LiCoNiGe [F-43m]; PET-OMat-S (machine-learned potential); highest Γ-point phonon frequency of the simulation cell: 472.1 cm^-1; excess enthalpy over a mechanical mixture of Fm-3m LiCo2Ge and Fm-3m LiNi2Ge: -5.068 meV/atom
Al3PAsSb [Cm, No. 8]; SOGGA; average volume per atom: 23.9 Å³ per atom
Al2ScSn [P4/mmm]; DFT-PBEsol; c-axis resistivity scaling figure of merit (ρ0λ): 7.895 10⁻¹⁶ Ω m²
AlTaO4 [F-43m, No. 216], same cell size and shape as AlVO4; DFT-HSE06; calculated min. direct gap: 6.561 eV
ordered SiSe1.5S0.5 [C2, No. 5]; DFT-HSE06; calculated band-gap energy: 3.48 eV
L10 VPt, biaxial ε∥ = +2%, (001) plane; WC; density of states N(E) averaged over approximately EF ± 0.2 eV: 0.820 states/eV per atom; ⟨vF⟩: 3.927 10⁵ m/s; E_strained − E_unstrained: 16.86 meV/atom; mean biaxial stress (tension positive): 8.492 GPa
AlBN2 [Cm, No. 8], under 1.5 GPa pressure; HSE12; calculated min. direct gap: 5.209 eV
WHfSi2 [P2_1/m, No. 11]; optPBE-vdW; average volume per atom: 16.0 Å³ per atom